{"formula": "ZB InP", "case": "Sn_{P}, -1 charge state, excluding phonon scattering by free carriers", "xc": "PBEsol (partly with r2SCAN force constants) + T-matrix and Boltzmann transport", "remark": "the same calculation in r2SCAN missed its lab check on dopants that give free carriers; the defect's scattering is probably a little low", "concentration of defects at which the phonon thermal conductivity at 300 K falls by 10% [cm^-3]": 1.7e+18, "concentration of defects at which the phonon thermal conductivity at 300 K falls by 50% [cm^-3]": 4.7e+19}
{"formula": "β-Ga2O3", "sg": "C2/m", "case": "Fe_{Ga}, octahedral Ga site, charge +2, 3 unpaired electrons, no free-carrier scattering, averaged over directions", "xc": "PBEsol (partly with r2SCAN force constants) + T-matrix and Boltzmann transport", "remark": "the same calculation in r2SCAN missed its lab check on dopants that give free carriers; the defect's scattering is probably a little low; leaves out scattering by the defect's spin or reorientation; the change in the bonds probably reaches beyond the atoms calculated; sensitive to a small gap between the defect's levels", "concentration of defects at which the phonon thermal conductivity at 300 K falls by 10% [cm^-3]": 7.4e+19}
{"formula": "periclase (MgO)", "case": "Pt_{Mg}, +2 charge state, excluding phonon scattering by free carriers", "xc": "HSE06 (partly with r2SCAN force constants) + T-matrix and Boltzmann transport", "remark": "the same calculation in r2SCAN missed its lab check on dopants that give free carriers; the defect's scattering is probably a little low", "concentration of defects at which the phonon thermal conductivity at 300 K falls by 10% [cm^-3]": 1.6e+19, "concentration of defects at which the phonon thermal conductivity at 300 K falls by 50% [cm^-3]": 2.2e+20}
{"formula": "rhombohedral GaInZnO4", "sg": "R3m", "case": "N_{O}, defects of charge -1 on oxygen sites surrounded by 3 Ga and 1 Zn, ordered structural model, phonon scattering by carriers ignored, mean over crystal directions", "xc": "PBEsol (partly with r2SCAN force constants) + T-matrix and Boltzmann transport", "remark": "the same calculation in r2SCAN missed its lab check on dopants that give free carriers; the defect's scattering is probably a little low; the real, disordered material conducts heat much less well", "concentration of defects at which the phonon thermal conductivity at 300 K falls by 10% [cm^-3]": 3.4e+20}
{"formula": "wurtzite GaN", "sg": "P63mc", "case": "Fe on Ga's site, neutral, 5 unpaired electrons, averaged over directions", "xc": "r2SCAN + T-matrix and Boltzmann transport", "remark": "this method missed its lab check; leaves out scattering by the defect's spin or reorientation", "concentration of defects at which the phonon thermal conductivity at 300 K falls by 10% [cm^-3]": 1e+20}
{"formula": "cubic diamond (C)", "case": "Pd_{C}, +2 charge state, excluding phonon scattering by free carriers", "xc": "HSE06 (partly with r2SCAN force constants) + T-matrix and Boltzmann transport", "remark": "the same calculation in r2SCAN missed its lab check on dopants that give free carriers; from a small supercell, whose images affect the defect strongly", "concentration of defects at which the phonon thermal conductivity at 300 K falls by 10% [cm^-3]": 1.4e+18, "concentration of defects at which the phonon thermal conductivity at 300 K falls by 50% [cm^-3]": 2.1e+19}
{"formula": "Si-I", "case": "H_{i}, +1 charge state, excluding phonon scattering by free carriers", "xc": "PBEsol (partly with r2SCAN force constants) + T-matrix and Boltzmann transport", "remark": "the same calculation in r2SCAN missed its lab check on dopants that give free carriers; rough, as an atom is too loosely held to be harmonic; rough, as it relaxed to another structure than r2SCAN's; that move may be an artifact of one k-point; rough, as its distortion may be an artifact of one k-point", "concentration of defects at which the phonon thermal conductivity at 300 K falls by 10% [cm^-3]": 1.6e+19, "concentration of defects at which the phonon thermal conductivity at 300 K falls by 50% [cm^-3]": 4e+20}
{"formula": "zinc-blende BAs", "case": "Ga_{B}, electrically neutral", "xc": "r2SCAN + T-matrix and Boltzmann transport", "remark": "this method missed its lab check", "concentration of defects at which the phonon thermal conductivity at 300 K falls by 10% [cm^-3]": 5.6e+17, "concentration of defects at which the phonon thermal conductivity at 300 K falls by 50% [cm^-3]": 6.4e+18}
{"formula": "3C-SiC", "case": "W_{C}, W relaxes away from the ideal site, net defect charge +2, phonon scattering by carriers not included", "xc": "HSE06 (partly with r2SCAN force constants) + T-matrix and Boltzmann transport", "remark": "the same calculation in r2SCAN missed its lab check on dopants that give free carriers; the defect's scattering is probably a little low; may not be converged in the phonon mesh; from a small supercell, whose images affect the defect strongly", "concentration of defects at which the phonon thermal conductivity at 300 K falls by 10% [cm^-3]": 1e+18, "concentration of defects at which the phonon thermal conductivity at 300 K falls by 50% [cm^-3]": 2.1e+19}
{"formula": "zinc-blende GeSi", "sg": "F-43m", "case": "Re_{Si}, ordered structure, -1 charge state, electron-phonon scattering neglected", "xc": "r2SCAN + T-matrix and Boltzmann transport", "remark": "this method missed its lab check on dopants that give free carriers; the real, disordered material conducts heat much less well", "concentration of defects at which the phonon thermal conductivity at 300 K falls by 10% [cm^-3]": 1.1e+18, "concentration of defects at which the phonon thermal conductivity at 300 K falls by 50% [cm^-3]": 2.6e+19}
{"formula": "2H-AlN", "case": "Li_{Al}, neutral charge state, spin moment 2 μ_B, orientationally averaged", "xc": "PBEsol (partly with r2SCAN force constants) + T-matrix and Boltzmann transport", "remark": "the same calculation in r2SCAN missed its lab check; leaves out scattering by the defect's spin or reorientation; the change in the bonds probably reaches beyond the atoms calculated; rough, as its electronic state depends on the k-points; sensitive to a small gap between the defect's levels", "concentration of defects at which the phonon thermal conductivity at 300 K falls by 10% [cm^-3]": 5e+18, "concentration of defects at which the phonon thermal conductivity at 300 K falls by 50% [cm^-3]": 6.3e+19}
{"formula": "zinc-blende AlAs", "case": "Si_{i}, +2 charge state, excluding phonon scattering by free carriers", "xc": "r2SCAN + T-matrix and Boltzmann transport", "remark": "this method missed its lab check on dopants that give free carriers; the defect's scattering is probably a little low", "concentration of defects at which the phonon thermal conductivity at 300 K falls by 10% [cm^-3]": 1.7e+18, "concentration of defects at which the phonon thermal conductivity at 300 K falls by 50% [cm^-3]": 2.6e+19}